am-Ga2O3, Ga atom (bonded to 4 O; 3.38 Å from the defect) at an O vacancy (charge 0; the missing O was bonded to 3 Ga; nearest metals Ga at 1.4 Å, Ga at 1.7 Å, Ga at 2.3 Å, Ga at 3.3 Å and Ga at 3.4 Å)
functional: LAK on r2SCAN geometries
remark: such values missed their lab check; a learned potential made the glass; includes a lasting rearrangement of the glass; the sign means little, as η is near 1
nuclear quadrupole coupling constant C_Q of ⁷¹Ga: 20.2 MHz

alpha-aluminum(III) oxide in R-3c, rhombohedral, Al-site Mg adjacent to Al-site Mg (MgAl–MgAl), charge +1, spin 3/2, about C1 symmetry, nucleus: Al with 6 O at 1.83 to 2.01 Å, 1.83 Å from the atom with the most spin, mean of 2 alike
functional: PBEsol on HSE06 geometries
remark: the ground state is unsure
²⁷Al CQ: 3.91 MHz
site spin magnetisation (Voronoi-cell integration): -0.004 electrons

monoclinic hafnium(IV) oxide, Hf-site Nb adjacent to Hf-site Zr (NbHf–ZrHf), charge 0, spin 1/2, about C1 symmetry, nucleus: Hf with 7 O at 2.05 to 2.24 Å, 3.39 Å from the atom with the most spin
functional: PBEsol on HSE06 geometries
remark: hardly checked against measurements for such a metal; the isotropic part lacks core polarization
¹⁷⁷Hf isotropic hyperfine parameter a_iso: 4.95 MHz
¹⁷⁷Hf anisotropic hyperfine parameter b (A∥ = a + 2b): 0.59 MHz

gas-phase ion-pair formation e⁻ + AlF3(PMe3) → AlF2(PMe3)⁺ + F⁻ + e⁻
functional: CCSD(T)//ωB97X-D3(BJ)
remark: not checked against measurements
thermodynamic threshold energy at 0 K: 9.39 eV

Hf(NEtMe)4 adsorbed on bare GaAs(110), coverage 0.55 per nm², intact
functional: r2SCAN+rVV10
slab deformation energy: 0.59 eV
adsorbate preparation energy: 1.19 eV
interaction energy of the deformed adsorbate and surface: -3.54 eV
nonlocal dispersion contribution to the adsorption energy: -0.96 eV

indium gallium zinc oxide in P2/m, monoclinic, Ga-site Co (CoGa), Ga and Zn ordered in rows, charge -1, spin 3/2, about Cs symmetry, nucleus: Ga with 5 O at 1.85 to 2.20 Å, 3.31 Å from the atom with the most spin, mean of 2 alike
functional: PBEsol on HSE06 geometries
remark: the isotropic part lacks core polarization
Fermi contact term for ⁶⁹Ga: 9.92 MHz
b(⁶⁹Ga) (axial hf term, A∥ = a + 2b): 0.70 MHz

carborundum in P63mc, hexagonal, substitutional Fe on the Si site at the C core of the basal 90° Shockley partial dislocation, 4H polytype, Burgers vector 1/3⟨1-100⟩, line along ⟨11-20⟩, glide plane (0001), core structure: glide set, with the double-period reconstruction, one defect per 12.3 Å of line
functional: HSE06 on r2SCAN geometries
remark: the same calculation in r2SCAN missed its lab check in Si
defect–dislocation binding energy at midgap EF, q = 0 at the core and q = -1 in the bulk, positive for attraction: 0.70 eV
segregation energy to the dislocation for charge state 0, sign chosen so that positive means attraction: 1.39 eV
segregation energy to the dislocation for charge state -1, sign chosen so that positive means attraction: 0.65 eV
segregation energy to the dislocation for charge state -2, sign chosen so that positive means attraction: 0.89 eV

borosilicate glass with 4 B per 15 Si and one extra Rh atom, averaged over cells with only the lowest-energy site of each counted
functional: r²SCAN
remark: not checked against measurements; the glass is a bond-switching model; inside a band
(3+/2+) charge transition level above the VBM: -1.40 eV

a single Al adatom on Ru(0001) under 3% of biaxial compression
functional: r2SCAN+rVV10
nearest Ru neighbor distance in the transition-state geometry of the most favorable hop: 2.40 angstrom
height above the topmost atom of the clean surface at the saddle point of the lowest-barrier hop: 1.97 angstrom
Bader charge in the transition state (TS) of the easiest hop: 1.10 e
magnitude of the adatom's Hirshfeld spin moment at the transition state of the lowest-barrier hop: 0.00 μB

initially bare Si(111), with adatoms and rest atoms (2×2), after adsorbing 1.3 F per nm², reaction F(g) → F(surface), 1.53 nm² cell
functional: HSE06//r2SCAN+rVV10
remark: r2SCAN+rVV10 missed its lab check on metals
mean ΔE_rxn from zero up to this coverage: -5.54 eV

wurtzite AlN in P63mc, Sn on Al's site, charge 0, spin 1/2, about Cs symmetry, nucleus: Al with 4 N at 1.89 to 1.90 Å, 5.22 Å from the atom with the most spin
functional: PBEsol on HSE06 geometries
remark: this charge is never the stable one; rough, as it's sensitive to the k-mesh; the isotropic part lacks core polarization
isotropic ²⁷Al HFCC: 12.0 MHz
b(²⁷Al) = (A∥ − A_iso)/2: 0.23 MHz

hydroxylated (0001) surface of wurtzite-type ZnO, bearing 5.6 bridging OH groups per square nanometre, reaction O-ZnMe* + H2O → O-Zn(OH)* + CH4 (co-reactant's ligand exchange; following O-H* + ZnMe2 → O-ZnMe* + CH4; the grafted Zn is bonded to one O and one OH of the surface), 1.08 nm² simulation cell
functional: rev-vdW-DF2//r2SCAN+rVV10
remark: not checked against measurements; the polar slab has an unscreened field
adsorption energy before reaction, E(adsorbed) − E(separated): -1.08 eV
energy change on going from the separated reactants to the separated products: -0.74 eV
E(adsorbed products) − E(separated reactants), before desorption: -0.84 eV
desorption energy of the gaseous product: 0.09 eV